* interstitial H near the interface of Al2O3 on cation-terminated In0.5Ga0.5As(001), 4.4 Å into the amorphous Al2O3 from interface 1, the upper cation-terminated (001) face of In0.5Ga0.5As against Al2O3, bonded to 1 O at charge +1, bonded to 1 Al at charge -1: r2SCAN (remark: one site in one model; shallow levels aren't counted; its depth differs with its charge) stable charge state across the In0.5Ga0.5As band gap 1 e